When a surface Mo atom (bonded to H, O and 10 Mo; 1.1 Å below the adsorbate-free surface's top heavy atom) beside reacted HF (split into F (on Mo) and H (on Mo)) on O(2×1)/Mo(110) with threefold-hollow adsorption at θ_O = 0.5 (coverage 0.89 per nm²) is calculated with PBEsol ΔSCF on r2SCAN+rVV10 geometries (remark: its lab check passed, but had no case like this; other products may be lower), the molybdenum 3d5/2 electron binding energy below the Fermi level after calibration against a single experimental peak is 228.06 eV and the Mo 3d5/2 binding energy shift relative to the substrate peak is 0.16 eV. We ran RPBE//rev-vdW-DF2 on F adatom on Ru(0001) already carrying 5.9 I atoms/nm² (1.02 nm² cell) (remark: the same calculation in rev-vdW-DF2 missed its lab check on clean surfaces) and found that its adsorption energy ΔE_ads (exothermic negative) is -3.76 eV and its shift in adsorption energy vs. the clean surface (positive if weaker) is -0.02 eV. We ran a collision-limit estimate on ωB97M-V//PBE0-D3(BJ) on the gas-phase reaction ZnCl(OEt) → Zn(OEt) + Cl (remark: not checked against measurements) and found that its log10 k_∞ (s⁻¹), upper bound, 200 °C is -31.8, its log10 k_∞ (s⁻¹), upper bound, 300 °C is -23.3 and its log10 k_∞ (s⁻¹), upper bound, 400 °C is -17.3. When a surface Ga atom (bonded to 3 O, and to Cl of the adsorbate; 1.1 Å below the adsorbate-free surface's top heavy atom) beside reacted Si2Cl6 (split into Cl5Si2 (on O and Zn) and Cl (on Ga)) on bare amorphous InGaZnO4 (coverage 0.86 per nm²) is calculated with r2SCAN+rVV10 (remark: one small patch, and a learned potential made the glass; other products may be lower), the shortest Ga–O bond length is 1.81 Å, the maximum bond distance r_max(Ga–O) is 1.89 Å and the Ga–Cl(ads) bond length is 2.14 Å. We ran PBEsol + Boltzmann transport on RhSi(010) substrate with the MnP-type structure and a thin melt-quenched TiN coating (layer of 44 atoms per nm², mean of 2 samples, 142 Å² surface cell) (remark: the same calculation in r2SCAN missed its lab check on pure metals; a learned potential made the layer; so thin a layer can crystallize, which makes the result depend on the cell) and found that its fraction of drift momentum lost in surface scattering, 1 - p (0 if specular) is 0.855, its excess resistivity × film thickness per surface, thick-film limit, mean over current directions is 163.78 μΩ cm nm, its dρ/d(1/t) per surface in the thick-film limit, J ∥ [100] is 288.69 μΩ cm nm and its dρ/d(1/t) per surface in the thick-film limit, J ∥ [001] is 38.99 μΩ cm nm. We ran rev-vdW-DF2//r2SCAN+rVV10 on the reaction O-H* + Ru(dmbd)(CO)3 → O-Ru(CO)3(dmbd·H)* (Ru(dmbd)(CO)3 = tricarbonyl(2,3-dimethylbutadiene)ruthenium) at a full inhibitor layer of butylphosphonic acid (bound by BuPO3H2 + OH* → PC4H10O3* + H2O; 3.4 per nm²) on amorphous SiO2 surface bearing 4.1 OH groups per nm² (1.45 nm² cell) (remark: not checked against measurements; from a constrained structure, not a true saddle; one patch of a glass that a learned potential made; the slab has a lower form) and found that its TS energy relative to separated reactants is 4.94 eV and its activation barrier from the adsorbed state is 5.61 eV. We ran B2GP-PLYP-D3(BJ)//ωB97X-D3(BJ) on e + IrCl(PF3)2 → Cl + Ir(PF3)2+ + 2e (dissociative ionization, gas phase) (remark: not checked against measurements) and found that its thermochemical threshold at 0 K is 12.05 eV. When the gas-phase reaction CuCp(NMe3) → CuCp + NMe3 is calculated with a collision-limit estimate on ωB97M-V//PBE0-D3(BJ) (remark: not checked against measurements; unsure, as CCSD(T) disagrees), the log10 k_∞ (s⁻¹), upper bound, 200 °C is 1.1, the log10 k_∞ (s⁻¹), upper bound, 300 °C is 3.9 and the log10 k_∞ (s⁻¹), upper bound, 400 °C is 5.9. We ran PBEsol ΔSCF on r2SCAN+rVV10 geometries on an N atom (in C6H18N3Sn; bonded to 2 C and Sn; one of 2 alike) of the adsorbed product of the step O-H* + Sn(NMe2)4 → O-Sn(NMe2)3* + HNMe2 on hydroxylated (001) surface of monoclinic HfO2 with 7.6 bridging OH groups per nm² (coverage 0.95 per nm²) (remark: not checked against measurements; the product may have lower forms) and found that its ΔBE(N 1s) relative to N bound to 2 C and Sn in TDMASn vapor is -1.00 eV. When Mn in an interstitial position in cubic TiC [Fm-3m] is calculated with optB86b-vdW on r2SCAN geometries (remark: not checked against measurements), the solution energy of Mn relative to bulk Mn is 6.22 eV. When a t-Hf0.5Zr0.5O2 (110) slab in vacuum (P42/nmc, 6 cation layers) (indexed on a 3.6 × 3.6 × 5.2 Å cell, Hf and Zr in alternate planes, in-plane lattice relaxed, with areas as cut, bare) is calculated with one-shot HSE06 on r2SCAN+rVV10 orbitals and geometries (remark: not checked against measurements), the surface energy σ (mean of both faces) is 1.72 J/m², the ΔE vs. bulk monoclinic (P21/c) is 594.8 meV per cation and the total energy of the corresponding bulk phase relative to the bulk m-phase (P21/c) is 125.9 meV per cation. We ran DFT-r2SCAN on Si3N4 [P63/m] (β-Si3N4-type structure, in biaxial tension in (11-20), equal strains in the plane, free along its normal) (remark: past the first instability in r2SCAN) and found that its volume strain ε_V at 18% in-plane biaxial strain is 20.9 %, its volume strain ε_V at 20% in-plane biaxial strain is 22.5 % and its volume strain ε_V at 20.5% in-plane biaxial strain is 22.4 %. When the Σ57 (871)[-111] symmetric tilt grain boundary in fcc Ir is calculated with DFT-r2SCAN (remark: not checked against measurements), the work of separation per unit area is 4.72 J/m². We ran transition-state theory on PBE0-D3(BJ) on the gas-phase reaction TaF5 + NH3 → TaF4(NH2) + HF (remark: not checked against measurements; the saddle lies below the separated products; the barrier from the reactants' complex may be much higher) and found that its log10(k′/s⁻¹), with k′ the pseudo-first-order rate constant at 100 Pa co-reactant and 200 °C is -1.8, its log10(k′/s⁻¹), with k′ the pseudo-first-order rate constant at 100 Pa co-reactant and 300 °C is -0.9 and its log10(k′/s⁻¹), with k′ the pseudo-first-order rate constant at 100 Pa co-reactant and 400 °C is -0.3. When the reaction 1/2 [NiCl2]2(g) + 5/6 Si3H8(g) → NiSi2(s) + 1/2 SiCl4(g) + 10/3 H2(g) is calculated with rev-vdW-DF2 (remark: this method missed its lab check, putting depositions too far uphill), the reaction energy (electronic) is -4.04 eV, the reaction free energy at 200 °C with each gas at 1 bar is -5.03 eV, the reaction free energy at 300 °C with each gas at 1 bar is -5.21 eV and the reaction free energy at 400 °C with each gas at 1 bar is -5.39 eV. We ran HISS on oxygen vacancy in amorphous indium–zinc oxide (In:Zn atomic ratio 2:1) (168-atom sample no. 5, Fermi level at the conduction band minimum, against ½O2) (remark: a learned potential made the glass; not checked against measurements; corrected for the glass's own relaxation) and found that its combined formation (lowest) and long-range migration energy, E_f + E_b, in the +2 charge state is 3.34 eV. When oxygen vacancy with 2 incorporated fluorine atoms near the interface of amorphous Al2O3 on amorphous InGaZnO4 (6.6 Å into the amorphous InGaZnO4 from interface 2) is calculated with DFT-HSE06 (remark: one site in one model; shallow levels aren't counted), the equilibrium charge state over the entire bandgap of amorphous InGaZnO4 is 0.00 e. When loss of the cyclic C(CHCH3)CHCHCHCH ligand from adsorbed Co(cyclo-C(CHCH3)CHCHCHCH) to the Co(0001) surface, leaving Co* is calculated with RPBE//rev-vdW-DF2 (remark: this method puts whole depositions too far uphill), the reaction energy for separately adsorbed reactants and products is -0.04 eV. We ran DFT-r2SCAN on an O atom (bonded to 3 In and 1 Ga; to 2 In and 1 Ga without the defect; 3.64 Å from the defect) at interstitial H (charge +1; as a hydroxyl; nearest metals Zn at 2.4 Å, In at 2.6 Å, In at 2.7 Å, Zn at 2.8 Å and Ga at 2.9 Å) in amorphous indium gallium zinc oxide with an atomic ratio of In:Ga:Zn = 2:2:1 (remark: not checked against measurements; a learned potential made the glass; without the cell's charged background, about 0.2 eV higher per unit of positive charge; with the core hole its sign may differ) and found that its O 1s binding energy shift in the initial-state approximation, relative to the O mean in the pristine film is 0.20 eV and its initial-state O 1s core-level binding energy shift relative to the same atom in the defect-free structure is 0.40 eV. When tantalum vacancy in amorphous Ta36Si14N50 (mean over sites) is calculated with RPBE on r2SCAN geometries (remark: not checked against measurements; a learned potential made the glass; only 1 site gave a value; sites were chosen for an easy hop of the host's atom), the energy barrier for a neighboring Ta atom to hop into the vacancy is 1.01 eV. We ran DFT-PBEsol on atomic site-swapping disorder in cubic Mo3Si [Pm-3n] (long-range order parameter 0.75, where 1 is ordered and 0 random) and found that its typical spacing from one silicon atom to the closest other silicon atom is 2.79 Å, its typical d_NN(Si→Mo) is 2.67 Å and its typical spacing from one molybdenum atom to the closest other molybdenum atom is 2.43 Å. We ran PBE0-D3(BJ)//ωB97X-D3(BJ) on the fragmentation of an isolated Ru(C2H4)(CO)2 molecule into Ru(C2H4)(CO)⁻ and CO upon electron attachment (remark: not checked against measurements) and found that its thermochemical threshold at 0 K is 0.90 eV. When F substituting for Si in orthorhombic Ni2Si [Pnma] is calculated with PBEsol + defect scattering theory (remark: not checked against measurements), the Δρ_0,avg/c in the dilute limit is 28.3 μΩ cm per at.%. We ran r2SCAN-D4/SMD//B3LYP-D4 with 12 explicit outer waters on the aqueous equilibrium [Zr(HPO4)(OH)2(H2O)3] + H3PO4 + H2O ⇌ [Zr(HPO4)(H2PO4)(OH)(H2O)5] (ligand, in any protonation state: phosphate) (remark: not checked against measurements, and ωB97M-V/SMD's mean absolute error on binding constants is 1.8 log units) and found that its log K at 25 °C is 4.2. We ran r2SCAN+rVV10 on CF3COOH adsorbed on Cl-terminated Si(100)-(2×1) with one Cl per dimer atom (coverage 0.85 per nm², intact) (remark: at best metastable, as a reacted form is lower in r2SCAN+rVV10) and found that its net atoms-in-molecules (Bader) charge on the adsorbate is -0.03 e and its VL shift upon adsorption is 0.44 eV. When the gas-phase dissociative electron attachment e⁻ + ZnEt(iPr) → Zn(iPr) + C2H5⁻ is calculated with PBE0-D3(BJ)//ωB97X-D3(BJ) (remark: not checked against measurements), the thermochemical threshold at 0 K is 2.97 eV. When an O atom (bonded to 1 In, 1 Ga and 1 Zn at 1.83 to 2.18 Å) in amorphous In-Ga-Zn oxide (In:Ga:Zn = 1:3:6) (defect-free, quenched sample 3) is calculated with r2SCAN with semicore states (remark: such values missed their lab check; a learned potential made the glass), the ¹⁷O quadrupole coupling C_Q (eQV_zz/h) is 5.24 MHz. When an oxygen divacancy in cubic In2O3 (in its lowest form at each charge) is calculated with DFT-r2SCAN (remark: the pair may not be bound; not checked against measurements), the minimum principal component of the elastic dipole tensor, charge state +4, Fermi level at the valence band maximum (positive for expansion) is 7.8 eV, the intermediate principal double-force moment of the defect (elastic dipole, positive = expansive), charge +4, Fermi level at the top of the valence band is 11.8 eV and the largest principal value of the elastic dipole tensor in charge state +4 with the Fermi level at the VBM (positive for lattice expansion) is 14.8 eV. When F_O in amorphous In-Ga-Zn-O (In:Ga:Zn = 2:3:1) (at an O site originally bonded to Ga at 1.86 Å, In at 2.05 Å, Ga at 2.23 Å) is calculated with HISS (remark: a learned potential made the glass; not checked against measurements; one site in one model; may include the glass's own relaxation), the (-1/+1) level's depth below the conduction band minimum is 0.23 eV. We ran PBE0-D3(BJ)//ωB97X-D3(BJ) on the gas-phase dissociative ionization e⁻ + RhCp(C4H6) → RhCp⁺ + 1,3-C4H6 + 2 e⁻ (ligand: butadiene) (remark: not checked against measurements) and found that its thermochemical threshold at 0 K is 9.82 eV. When Br⁻ production by DEA to gas-phase MoBr2(CO) with MoBr(CO) as the neutral fragment is calculated with ωB97M-V//ωB97X-D3(BJ) (remark: not checked against measurements), the thermochemical threshold at 0 K is -0.28 eV. We ran DFT-r2SCAN on a Zn atom (bonded to 4 O; 3.11 Å from the defect) at an O vacancy (charge +2; the missing O was bonded to 1 In, 2 Ga and 1 Zn; nearest metals In at 2.2 Å, Ga at 2.2 Å, Ga at 2.4 Å, Zn at 3.1 Å and Ga at 3.2 Å) in amorphous indium gallium zinc oxide with an atomic ratio of In:Ga:Zn = 4:2:3 (remark: not checked against measurements; a learned potential made the glass; the structure isn't a minimum in HSE06; without the cell's charged background, about 0.2 eV higher per unit of positive charge; with the core hole its sign may differ) and found that its Zn 1s binding energy shift in the initial-state approximation, relative to the Zn mean in the pristine film is -0.31 eV and its initial-state Zn 1s core-level binding energy shift relative to the same atom in the defect-free structure is -0.27 eV.